crystal; symmetry; case; functional; remark; result; expt.
Si(001)–SiO2 interface model 3; -; "O atom (bonded to 2 Si at 1.62 Å with an angle of 135°; 2.0 Å from the defect's centre; 3.0 Å into the amorphous SiO2 from the interface) at a Si dangling bond (backed by three O) with added F (charge 0; 3.9 Å into the amorphous SiO2 from the interface) in a stack"; HSE06 ΔSCF; "atoms' shifts narrowly missed their lab check; one small model of the interface"; core-level O 1s binding-energy shift (relative to the same atom without the defect) 0.28 eV; -
aqueous reaction of HF with the hydrogen-terminated Si10 cage that cleaves the SiH(OH)-Si bond at an edge site representing the (100) surface; -; plus 3 explicit H2O, etchant conc. 1 M, proceeding associatively; ωB97M-V/SMD//B3LYP-D4; this method missed its lab check; "Gibbs energy barrier at 25 °C (largest rise from the reactants or any minimum reached first) 66.6 kJ/mol; log10 of the Eyring rate per bond in s⁻¹ (25 °C, 1 mol/L of etchant) 1.1; log10 of the second-order Eyring rate constant per bond in L mol⁻¹ s⁻¹ (25 °C, dilute limit) 1.1"; -
gold dialuminide; Fm-3m; CaF2-type; DFT (r2SCAN); -; "Bader charge of Al (on the site beside 4 Au and 6 Al) 1.83 e; Bader charge of Au (on the site beside 8 Al) -3.66 e"; -
WSi2; -; (1 1 -1) surface, C11b structure, unreconstructed, vicinal to (110), lowest-energy edge termination in PBEsol at midway chemical potentials, whose least coordinated atom is Si with 5 neighbours, with 1 more Si atom per period than the crystal and its terraces would have; DFT-PBEsol; not checked against measurements; surface energy (chemical potentials midway between the pure elements' limits) 2.4 J/m²; -
Co guest atoms at the symmetric (11-21)[1-100] tilt boundary of hcp Ru; -; substitutional at Ru site, 1.19 solute atoms/nm²; PBEsol + Landauer transport; "the same calculation in r2SCAN missed its lab check on pure metals' clean boundaries; what a magnetic solute adds depends strongly on the functional; the functionals differ on the solute's moment; may not be converged"; "specific resistance of one spin channel alone (spin up) 0.862 fΩ m²; specific resistance of one spin channel alone (spin down) 0.826 fΩ m²"; -
layered hexagonal Al0.75Sc0.25N (layers constrained to be planar) doped with 18.8% Zn on the cation sublattice and charge-compensated by 6.25% vacancies on the N sublattice; -; zero pressure, one Al27Sc12Zn9N45 SQS; DFT (LDA); not checked against measurements; energy relative to the wurtzite phase 14.8 meV per formula unit; -
an adatom of Sb on free-standing monolayer GaS; -; -; r2SCAN+rVV10; such values missed their lab check; "transition level above valence band (+2/+1) -0.82 eV; transition level below conduction band (+2/+1) 3.62 eV; transition level relative to the vacuum level (+2/+1) -7.31 eV; transition level above valence band (+1/0) 1.09 eV; transition level below conduction band (+1/0) 1.72 eV; transition level relative to the vacuum level (+1/0) -5.41 eV"; -
single P atom on freestanding 1L h-BN with one V_B defect; -; -; transition-state theory on HSE06-D3(BJ) on r2SCAN+rVV10 geometries; "not checked against measurements; only between two bound sites, not for getting free; leaving the opening costs more; rough, by a factor of ten or more; no tunnelling"; "log10 of the rate of crossing the barrier through the sheet in s⁻¹ (from where it lands, 25 °C) -59.6; log10 of the rate of crossing the barrier through the sheet in s⁻¹ (from where it lands, 400 °C) -19.2"; -
a-Ga-Zn-O (cation ratio Ga:Zn = 1:5); -; "O atom (neighbours Zn at 1.84 Å (which has 4 O), Zn at 1.89 Å (4 O), Zn at 1.91 Å (3 O); 2.93 Å from the defect) at interstitial H (charge -1; as H on metal; nearest metals Zn at 1.6 Å, Zn at 1.7 Å, Zn at 3.2 Å, Zn at 3.2 Å and Zn at 3.2 Å)"; HSE06 on r2SCAN geometries; "such values missed their lab check; a learned potential made the glass; usually not the lowest form at this charge"; "quadrupole coupling C_Q of ¹⁷O 5.06 MHz; field-gradient asymmetry η 0.01"; -
Cl-adsorbed Ag(100) (θ = 18.1 Cl/nm², initially adsorbate-free surface); -; reaction Cl(g) → Cl(surface), A = 1.33 nm² per surface cell; r2SCAN+rVV10; "this method missed its lab check; a rebuilt layer, which a real surface needn't reach"; mean reaction energy (from zero up to this coverage) -2.82 eV; -
vacancy-compensated Hf-doped rocksalt Al0.75Sc0.25N (Hf on 12.5% and vacancies on 4.17% of all cation sites); -; zero pressure, one Al28Sc12Hf6N48 SQS; HSE06 on r2SCAN+rVV10 geometries; the same calculation in r2SCAN+rVV10 missed its lab check; energy relative to the wurtzite phase 66.1 meV per formula unit; -
reaction RhCl* + H* → Rh* + HCl* on Si-terminated MnP-type RhSi(011) (axes b < a < c); -; -; RPBE//rev-vdW-DF2; this method puts whole depositions too far uphill; reaction energy (each species adsorbed separately) 1.21 eV; -
carborundum; P63mc; 4H, uniaxial tensile stress along [10-11]; DFT (r2SCAN); -; "true tensile stress (at 15% tensile strain) 49.8 GPa; true tensile stress (at 17.5% tensile strain) 53.1 GPa; true tensile stress (at 19.1% tensile strain) 53.4 GPa; true tensile stress (at 20% tensile strain) 53.1 GPa"; -
180° polarization domain wall on (21-30) in wurtzite-structure BN; -; kinked IDB*, kink spacing 2½ cells, migrating by kink motion, -2% biaxial strain perpendicular to the polar axis; r2SCAN+rVV10; not checked against measurements; "wall energy 1023.2 mJ/m²; barrier for the whole wall to move one step 655.5 mJ/m²; field that removes the barrier for the whole wall to move at 0 K 63 MV/cm; change in polarization across the wall 440.2 μC/cm²"; -
bare tungsten(110); -; "reaction Mo(NtBu)2(NMe2)2 → Mo(NtBu)2(NMe2)* + NMe2* (Mo(NtBu)2(NMe2)2 = bis(tert-butylimido)bis(dimethylamido)molybdenum) at a full inhibitor layer of ethanol (bound by EtOH → C2H5O* + ½ H2; 6.7 per nm²), slab cell with a surface area of 1.48 nm²"; rev-vdW-DF2//r2SCAN+rVV10; "not checked against measurements; a higher saddle may lie on the way; an unconfirmed saddle; the inhibitors move aside, over an unknown barrier"; "transition-state energy (relative to the separated reactants) 3.67 eV; activation barrier (from the adsorbed state) 4.38 eV; shift of the transition-state energy by the inhibitor (inhibited less uninhibited surface, each at its best site) 8.42 eV"; -
non-crystalline In–Ga–Zn oxide with [In]:[Ga]:[Zn] = 3:1:2; -; "In atom (bonded to 5 O; 2.68 Å from the defect) at an O vacancy holding one H (charge -1; as H on metal; the missing O was bonded to 3 In; nearest metals In at 1.5 Å, In at 2.2 Å, Ga at 2.5 Å, In at 2.7 Å and In at 3.5 Å)"; DFT (r2SCAN); "such values missed their lab check, which had only other elements; a learned potential made the glass; it may ionize in a larger cell; metals trap two of the electrons, and in HSE06 such forms are almost never as stable as charge +1; includes a lasting rearrangement of the glass"; "quadrupole coupling C_Q of ¹¹⁵In -222 MHz; field-gradient asymmetry η 0.44"; -
Br-adsorbed Cu(110) (θ = 8.4 Br/nm², initially adsorbate-free surface); -; A = 0.72 nm² per surface cell; r2SCAN+rVV10; -; "mean Bader charge before the modification (surface Cu bonded to 1 Br of the added atoms) 0.00 e; mean Bader charge after the modification (surface Cu bonded to 1 Br of the added atoms) 0.26 e; mean length of the intact back bonds to Cu before the modification (surface Cu bonded to 1 Br of the added atoms) 2.474 Å; mean length of the intact back bonds to Cu after the modification (surface Cu bonded to 1 Br of the added atoms) 2.530 Å"; -
a-Si3N4 with an areal density of 4.3 per nm² for NH2 and 4.3 per nm² for NH; -; "reaction N-H* + MoO2Cl2 → N-MoO2Cl* + HCl at a full inhibitor layer of 2,2,6,6-tetramethyl-3,5-heptanedione (enol) (bound by Hthd + NH2* → C11H19O2* + NH3; 1.7 per nm²), less one molecule per cell,, 10 Pa gas pressure, 1.16 nm² cell"; transition-state theory on optB88-vdW//r2SCAN+rVV10; "not checked against measurements; its edge-sharing tetrahedra may be unusually reactive; one patch of a glass that a learned potential made; the reference layer relaxed to a lower form; the slab has a lower form; with estimated vibrations"; "log10 of the net rate per site in s⁻¹, ignoring competing reactions (250 °C) 1.5; log10 of the net rate per site in s⁻¹, ignoring competing reactions (400 °C) 1.1; log10 of the net rate per site in s⁻¹, ignoring competing reactions (550 °C) 0.9"; -
*N2H4 → *NH2NH + *H on CH2CHCH2*-precovered Rh(111), 3.0 CH2CHCH2* nm⁻²; -; lateral cell area: 1.01 nm²; rev-vdW-DF2; "this method missed its lab check on clean surfaces' barriers; any barrier to entering the layer is left out"; energy of the transition state relative to the gas-phase reactant -0.36 eV; -
H interstitial in an amorphous In-Zn mixed oxide (In:Zn = 5:1 by moles of metal); -; -; HISS; "a learned potential made the glass; not checked against measurements"; standard deviation over sites of the transition level (+1/-1, counting only the hydride at -1) 0.22 eV; -
InGaZnO4 in the amorphous phase; -; "Ga atom (bonded to 4 O; 3.78 Å from the defect) at an O vacancy holding two H (charge 0; as two H on metals; the missing O was bonded to 2 Ga and 1 Zn; nearest metals Ga at 1.7 Å, Ga at 1.9 Å, Zn at 2.0 Å, Zn at 3.8 Å and In at 3.9 Å)"; HSE06 on r2SCAN geometries; "such values missed their lab check; a learned potential made the glass"; quadrupole coupling C_Q of ⁷¹Ga 10.8 MHz; -
amorphous Al2O3 with 7.2 OH per nm²; -; "reaction O-H* + MoO2Cl2 → O-MoO2Cl* + HCl at a full inhibitor layer of benzenethiol (bound by PhSH + OH* → C6H5S* + H2O; 2.7 per nm²), less one molecule per cell,, 1.11 nm² cell, gas at 10 Pa"; transition-state theory on ωB97M-V//r2SCAN+rVV10; "not checked against measurements; one patch of a glass that a learned potential made; the slab has a lower form; with estimated vibrations"; "log10 of the net rate per site in s⁻¹, ignoring competing reactions (250 °C) -2.0; log10 of the net rate per site in s⁻¹, ignoring competing reactions (400 °C) -1.6; log10 of the net rate per site in s⁻¹, ignoring competing reactions (550 °C) -1.3"; -
nickel monosilicide (111) surface; Pnma; outer planes as cut: Ni/Si/Ni/Si at depths of 0.0/0.7/1.0/1.1 Å, axes: 5.2 × 3.4 × 5.6 Å; optB88-vdW//rev-vdW-DF2; not checked against measurements; work function 4.9 eV; NiSi (Pnma): work function 4.82 eV
non-polar orthorhombic (Pbcn) HfO2 with Te on 6.25% of the cation sites; -; stress-free, one quasi-random Hf30Te2O64 cell; r2SCAN+rVV10; -; volume per cation site 36.71 Å³; -
amorphous HfO2 bearing 6.7 OH groups per square nanometer; -; "F atom (bonded to C; one of 3 alike) of intact adsorbed CF3COOH, at a coverage of 0.84/nm²"; r2SCAN ΔSCF on r2SCAN+rVV10 geometries; "not checked against measurements; one small patch, and a learned potential made the glass; at best metastable, as a reacted form is lower; a bond of the surface opens"; "core-level F 1s binding-energy shift (relative to F bonded to C in gaseous CF3COOH) -2.01 eV; initial-state part of the F 1s shift (relative to F bonded to C in gaseous CF3COOH) -0.92 eV; final-state (screening) part of the F 1s shift (relative to F bonded to C in gaseous CF3COOH) -1.09 eV"; -
V_O near the a-SiO2/a-InGaZnO4 interface, model 2; -; z = 4.4 Å into a-SiO2 (z = 0 at interface 2), bonding neighbors: 2 Si; hybrid DFT (HSE06); one site in one model; "net spin moment (charge state 0) 0.00 μB; shortest distance across the vacancy, Si-Si (charge state 0) 2.39 Å"; -
adsorbed CH3CHCH on Ir(111); -; -; RPBE//rev-vdW-DF2; "the same calculation in rev-vdW-DF2 missed its lab check; some starts fell apart, so it may be short-lived"; formation energy (against CH4(g) and H2(g)) 2.92 eV; -
Ta impurity at the Sigma 3 (112) symmetric tilt boundary about [1-10] in bcc Mo; -; areal solute density 1/0.73 nm⁻²; DFT (r2SCAN); only its sign was checked against measurements; "Rice-Wang change in the work of separation per solute atom (negative if embrittling) (solute at its most stable site on either fracture surface) -0.01 eV; change in the work of separation per area (solute at its most stable site on either fracture surface) 0.00 J/m²"; -
CHNH2* → NH2* + CH* over the Si-terminated (011) facet of PtSi (b < a < c); -; -; harmonic transition-state theory on r2SCAN+rVV10//rev-vdW-DF2; the same calculation in rev-vdW-DF2 missed its lab check on barriers; "log10 of the forward rate constant in s⁻¹ (200 °C) 0.4; log10 of the forward rate constant in s⁻¹ (300 °C) 2.4; log10 of the forward rate constant in s⁻¹ (400 °C) 3.9"; -
a-In-Zn-O (cation ratio In:Zn = 1:5); -; "Zn atom (bonded to 4 O; 3.22 Å from the defect) at interstitial H (charge -1; as a hydroxyl; nearest metals Zn at 2.4 Å, Zn at 2.4 Å, Zn at 2.6 Å, Zn at 2.8 Å and Zn at 2.9 Å)"; DFT (r2SCAN); "such values missed their lab check; a learned potential made the glass; it may ionize in a larger cell; metals trap two of the electrons, and in HSE06 such forms are almost never as stable as charge +1; includes a lasting rearrangement of the glass"; "quadrupole coupling C_Q of ⁶⁷Zn 28.0 MHz; field-gradient asymmetry η 0.86"; -
zinc monoxide; -; nitrogen incorporated on the oxygen sublattice (NO), defect charge -1, conc. 1E20 cm-3, temp. 300 K, relaxation-time approx., w/o free-carrier scattering; HSE06 (partly with r2SCAN force constants) + T-matrix and Boltzmann transport; "the same calculation in r2SCAN missed its lab check on dopants that give free carriers; the defect's scattering is probably a little low"; "phonon frequency (below which 50% of the heat is carried) 2.1 THz; phonon mean free path (below which 50% of the heat is carried) 170 nm"; -
aqueous cleavage of the B-O bond of B(OH)2-OSi(OH)3 (a cluster model of borosilicate glass) by OH⁻ with N(CH3)4⁺; -; associative mechanism, 3 additional explicit waters, preformed etchant complex at 1 mol/L; ωB97M-V/SMD//B3LYP-D4; this method missed its lab check; "Gibbs energy barrier at 25 °C (largest rise from the reactants or any minimum reached first) 35.5 kJ/mol; log10 of the Eyring rate per bond in s⁻¹ (25 °C, 1 mol/L of preassociated etchant) 6.6"; -